Q: What does r²SCAN+D4 give for a nanosheet of indium gallium selenide InGaSe2 (P-3m1) (3 layers) (remark: doubtful)?
A: The electron affinity (EA) is 4.6 eV.

Q: What does LDA give for a nanosheet of lead bromide (P6_3mc) (2 layers)?
A: The electron affinity (EA) is 4.5 eV.

Measurements on SiO2 (amorphous) find an electron affinity of 0.9 eV (300 K, approximate).
Task: estimate the PBE result for the (001) surface of stishovite (SiO2) (P42/mnm) (16.2 Å film).
Answer: electron affinity (EA) 4.2 eV

Task: estimate the PBEsol result for the (100) scandium tantalate surface (Cmmm) (6.7 Å film).
Answer: electron affinity (EA) 5.6 eV

Q: What does PBE+rVV10L give for a nanosheet of Mo2SeS3?
A: The electron affinity (EA) is 4.0 eV.

Q: What does LDA give for the (11-20) facet of magnesium cadmium telluride MgCd3Te4 (R3m) (9.2 Å film)?
A: The electron affinity (EA) is 3.8 eV.

Experimentally, Y2O3 (Ia-3) has an electron affinity of 1.84 eV.
Task: estimate the r2SCAN result for the (100) B-type yttrium oxide surface (4.5 Å film).
Answer: electron affinity (EA) 1.6 eV

Q: What does PBEsol give for the (11-20) facet of indium aluminum oxide InAlO3 (R3c) (10.3 Å film)?
A: The electron affinity (EA) is 4.8 eV.

Task: estimate the HSE06@PBE result for a nanosheet of Mo3Te5Se (remark: doubtful).
Answer: electron affinity (EA) 3.5 eV

Q: What does PBEsol give for the (110) surface of thortveitite (Sc2Si2O7) (C2/m) (5.1 Å film)?
A: The electron affinity (EA) is 3.3 eV.

Task: estimate the r2SCAN result for the (0001) α-quartz germanium dioxide surface (9.4 Å film).
Answer: electron affinity (EA) 4.9 eV

Q: What does PBE give for the (010) facet of magnesium cadmium zinc telluride MgCd2ZnTe4 (Cm) (6.9 Å film)?
A: The electron affinity (EA) is 3.7 eV.

Task: estimate the r2SCAN result for a nanosheet of MoSSe (P6_3mc) (2 layers) (remark: doubtful).
Answer: electron affinity (EA) 5.1 eV

Task: estimate the PW91 result for the (100) surface of K4IrO4 (I4/m) (11.7 Å film).
Answer: electron affinity (EA) 0.9 eV

Q: What does r2SCAN give for a nanosheet of W3Se5S (remark: doubtful)?
A: The electron affinity (EA) is 3.4 eV.

Task: estimate the LDA result for the (11-20) surface of LiCaAlF6 (P312) (10.0 Å film).
Answer: electron affinity (EA) 2.7 eV

Task: estimate the LDA result for the (11-20) surface of K4ZnP2 (R-3m) (11.3 Å film).
Answer: electron affinity (EA) 2.4 eV

Task: estimate the HSE06@PBE result for the (11-20) beta-Zr2N2S surface (7.1 Å film).
Answer: electron affinity (EA) 3.5 eV

Q: What does HSE06@PBE give for a sheet of Al4In2TeSe3S2 (remark: doubtful)?
A: The electron affinity (EA) is 3.7 eV.

Task: estimate the PBE result for the (001) surface of scheelite-type PbWO4 (I41/a) (6.1 Å film).
Answer: electron affinity (EA) 3.7 eV

In the lab, Bi2Te3 (R-3m) shows an electron affinity of 5.2 eV.
Task: estimate the HSE06@PBE result for a nanosheet of bismuth telluride (R-3m) (2 layers).
Answer: electron affinity (EA) 4.2 eV

Task: estimate the HSE06 result for a nanosheet of BiScSTe2 (R3m) (1 layer) (remark: doubtful).
Answer: electron affinity (EA) 4.8 eV

Task: estimate the PBE result for the (100) surface of BAl2P2As (Imm2) (3.7 Å film).
Answer: electron affinity (EA) 3.8 eV

Q: What does HSE06 give for the (11-20) facet of cadmium zinc oxide CdZnO2 (R3m) (6.9 Å film)?
A: The electron affinity (EA) is 4.5 eV.